Calculated properties

* reaction Rh(Me-amd)(CO)2* → Rh(CO)2* + Me-amd* on Rh(111) precovered with 23.5 B per nm², 1.57 nm² cell, Me-amd: N,N'-dimethylacetamidinate: RPBE//rev-vdW-DF2 (remark: the layer has a lower arrangement that the search missed; the surface itself rearranges; the search may have missed a lower arrangement of the layer; DFT didn't follow the whole path; it binds differently on the clean surface; the top lies below the separated reactants or products) transition-state destabilization relative to the clean surface, both energies referenced to the gas (positive = less stable) 0.60 eV
* gaseous HfH3Cl, name: chlorotrihydridohafnium: binary-encounter-Bethe (BEB) theory on G0W0 levels//ωB97X-D3(BJ) (remark: not checked against measurements) total ionisation cross section σ_ion for 100 eV electrons 8.85 Å², total ionisation cross section σ_ion for 200 eV electrons 6.75 Å², total ionisation cross section σ_ion for 500 eV electrons 3.85 Å², total ionisation cross section σ_ion for 1000 eV electrons 2.31 Å²
* Ni at the coincidence interface of Rh(111) with Si-terminated 3C-SiC(111), one solute atom per 0.75 nm², matched at 4:3 surface cells, rotated by 30°, SiC strained by 0.7% and 0.7%: PBEsol (remark: not checked against measurements; an idealized interface, with no sites tried inside the SiC) lowest segregation energy, referenced to a substitutional site in bulk Rh (negative values favour segregation) -0.10 eV
* 4H-silicon carbide (P6_3mc), Co in an interstitial position, 4H stacking, charge +1, 2 unpaired electrons, free carriers not scattering phonons, defect concentration 1×10²⁰ /cm³: r2SCAN + T-matrix and Boltzmann transport (remark: this method missed its lab check on dopants that give free carriers; the defect's scattering is probably a little low; leaves out scattering by the defect's spin or reorientation) average phonon-defect scattering rate at 2 THz due to force-constant changes only 0.022 ns⁻¹, average phonon-defect scattering rate at 3 THz due to force-constant changes only 0.12 ns⁻¹, average phonon-defect scattering rate at 4 THz due to force-constant changes only 0.42 ns⁻¹, average phonon-defect scattering rate at 6 THz due to force-constant changes only 3.2 ns⁻¹, average phonon-defect scattering rate at 8 THz due to force-constant changes only 35 ns⁻¹, average phonon-defect scattering rate at 12 THz due to force-constant changes only 84 ns⁻¹
* amorphous indium gallium oxide with an atomic In:Ga ratio of 2:1, O atom (bonded to 2 In and 1 Ga; to 3 In and 1 Ga without the defect; 2.78 Å from the defect) at an O vacancy with one H 2.6 Å away (charge -1; as H on metal; the missing O was bonded to 3 In and 1 Ga; the metals nearest to the vacant site are In at 1.7 Å, Ga at 2.2 Å, In at 2.2 Å, Ga at 2.5 Å and Ga at 3.5 Å): HSE06 on r2SCAN geometries (remark: such values missed their lab check; a learned potential made the glass; metals trap two of the electrons, and in HSE06 such forms are almost never as stable as charge +1) C_Q (e²qQ/h) of ¹⁷O 4.72 MHz
* the gas-phase protolysis Zr(OH)3Cl + H2O → Zr(OH)4 + HCl: ωB97M-V//ωB97X-D3(BJ) (remark: this method missed its lab check on transition metals' reaction enthalpies) molar reaction enthalpy ΔrH at T = 298 K 38.0 kJ mol⁻¹, ΔG_rxn (100 °C, 1 bar) 34.4 kJ mol⁻¹, ΔG_rxn (200 °C, 1 bar) 33.8 kJ mol⁻¹, ΔG_rxn (300 °C, 1 bar) 33.3 kJ mol⁻¹, ΔG_rxn (400 °C, 1 bar) 32.6 kJ mol⁻¹
* α-quartz SiO2(0001) with 9.7 geminal silanols per nm² after substituting Cl for 6.3 OH per nm², one impact of a neutral 50 eV Ar atom, projectile launched perpendicular to the surface, aimed to miss chlorine at height 0.7 Å by 1.52 Å and oxygen at depth 2.2 Å by 1.33 Å, 0 K substrate, negative depths lie above the highest host atom: r2SCAN molecular dynamics (remark: one trajectory, not a mean) nearest-neighbor distance of the projectile at t = 441.3 fs 2.42 Å
* fluorinated hexagonal La2O3(0001) model with F, restructured, after 1.7 O per nm² were each replaced by 2 F, 1.20 nm² surface cell: r2SCAN+rVV10 N_broken (back bonds, per cell) 0
* solvated second intermediate (INT2) in HF2⁻ cleavage of the Si-Si bond of cluster Si(SiH3)(OH)2-SiH3 (Si model) in aqueous solution, 2 further explicit waters, etchant at 1 mol/L, associative path; at this point: with the bond broken and a new group on the center: B3LYP-D4/C-PCM Si–Si distance to the leaving group 4.158 Å, interatomic distance between Si and F in the new bond 1.631 Å, angle of the new bond relative to the bond to the leaving group 143 degrees
* bilayer of GaSe-type Ga2SSe (Se-Ga-Ga-S from the bottom) on GaS in AbbA CaaC stacking, stacking sequence read from the bottom up, capital letters denote anions, lattice-matched by strain: optB86b-vdW (remark: not checked against measurements) valence band maximum with respect to the top-surface vacuum level -6.152 eV, CBM energy referenced to the top-surface vacuum level -4.327 eV
* Ge(100)-(2×1), with one H on each dimer atom, etch step I(g) → I (on its neighbour Ge), with the surface's Ge-Ge (the named bond) parted, and Ge-H formed (the first reaction of I• near the Ge-Ge dimer bond of (*Ge)2(*GeH)GeI), 1.28 nm² cell: r2SCAN+rVV10 (remark: its electronic state is in doubt) length of the newly formed Ge-I bond in the product 2.55 Å
* amorphous multicomponent oxide with In, Ga and Zn cations in a mole ratio of 3:2:1, In atom (bonded to 5 O and 1 H; to 5 O without the defect; 2.01 Å from the defect) at an O vacancy holding one H (charge +1; as H on metal; the missing O was bonded to 2 In, 1 Ga and 1 Zn; nearest metals In at 2.0 Å, In at 2.1 Å, Ga at 2.7 Å, Zn at 2.9 Å and Zn at 3.0 Å): r2SCAN (remark: such values missed their lab check, which had only other elements; a learned potential made the glass) ¹¹⁵In quadrupolar coupling constant C_Q -147 MHz, EFG tensor asymmetry 0.67